DFT results

## RbCeSeS in R3m
r2SCAN+rVV10 results
occupied Se 4p band centre relative to the VBM: -2.60 eV
S 3p electron count per atom (filled states): 4.9
occupied S 3p band centre relative to the VBM: -3.02 eV

## La₃Te₄Br in Pnma, #62
r2SCAN+rVV10 results
occupied Te 5p band centre relative to the VBM: -2.06 eV
Br 4p electron count per atom (filled states): 5.2
occupied Br 4p band centre relative to the VBM: -4.48 eV

## Tl₂TmYS₄ in P2/m, #10
r2SCAN+rVV10 results
occupied S 3p band centre relative to the VBM: -2.65 eV

## Cu2HgSiS4 in I-42m
r2SCAN results
occupied S 3p band centre relative to the VBM: -4.15 eV

## TlCaMnBr5 in C2/c
r2SCAN+U+rVV10 results
occupied Br 4p band centre relative to the VBM: -1.45 eV

## Ge3TeSe2 in Cmc21
r2SCAN+rVV10 results
occupied Te 5p band centre relative to the VBM: -2.84 eV
Se 4p electron count per atom (filled states): 4.3
occupied Se 4p band centre relative to the VBM: -3.37 eV

## Tl₂PtS₂ in Pbam, #55
r2SCAN results
occupied S 3p band centre relative to the VBM: -3.66 eV

## Bi₂MnCl₈ in C2/m, #12
r2SCAN+U+rVV10 results
occupied Cl 3p band centre relative to the VBM: -2.32 eV

## C₆H₁₆Br₂GeP₂ in C2/c, #15
r2SCAN+rVV10 results
occupied H 1s band centre relative to the VBM: -5.44 eV
Br 4p electron count per atom (filled states): 5.6
occupied Br 4p band centre relative to the VBM: -1.26 eV

## Ag3GaSe3 in P21/c
r2SCAN results
occupied Se 4p band centre relative to the VBM: -2.79 eV

## RbGaAs in C2/m, #12
r2SCAN+rVV10 results
occupied As 4s band centre relative to the VBM: -10.46 eV
As 4p electron count per atom (filled states): 4.0
occupied As 4p band centre relative to the VBM: -2.43 eV

## Pu2BrCl5 in Pm
r2SCAN+U results
occupied Cl 3p band centre relative to the VBM: -2.76 eV